DFT results

Co2Fe3 (space group Fmmm, no. 69); MACE-MPA-0 (machine-learned potential); volume: 11.7 Å³/atom